At the SevenNet-l3i5 (machine-learned potential) level, Ca₃SeSi₂C [Cmmm] shows a formation energy of -0.52 eV/atom.